- orthorhombic SrAgIn2 (Cmcm, No. 63), neutral strontium-site vacancy (V_Sr), periodic cell with 32 atoms: r2SCAN mean radial displacement of the defect's first coordination shell (positive outward) -0.085 Å, maximum displacement of a host atom from its unrelaxed position 0.211 Å
- tetragonal TiPt2Cu (P4/mmm, No. 123), substitutional zinc impurity at the copper site (Zn_Cu), on 1 of 8 sublattice sites: HSE06 DOS within ~0.4 eV of E_F 0.309 states/eV per atom
- hexagonal Nb2RuCo3 (P63/mmc, No. 194), (10-10) surface, slab thickness = 8.2 Å: HSE12 magnetic moment 1.00 μB per atom
- K2CrOF5 (Cmcm), S substituting for F (site 2 of 3), 10% S: r2SCAN net spin magnetization integrated over the cell 3 Bohr magnetons, largest on-site spin moment 1.019 Bohr magnetons
- Co3Pt2Ni4, thin film exposing the (100) face, thickness ≈ 11 Å, indices referred to the ordered cell: HSE06 magnetic moment 1.18 μB per atom
- FeSi2 (P4/mmm), Pt substituting for Si, 1 in 16: HSE06 substitution energy E_sub 0.09 eV
- rhombohedral Sr4HgPb2 (R-3m, No. 166), substitutional scandium impurity at the strontium site (Sc_Sr) (7-fold site), on 1 of 16 sublattice sites: PBEsol (remark: doubtful: the moment doesn't fit the electron count, so bands are partly filled on this k-mesh) net spin magnetization integrated over the cell 0.554 Bohr magnetons, largest on-site spin moment 0.084 Bohr magnetons
- cubic Mn4CuS8 (F-43m, No. 216), (001) surface, slab thickness = 4.6 Å: HSEsol (remark: not the ground state) magnetic moment 1.00 μB per atom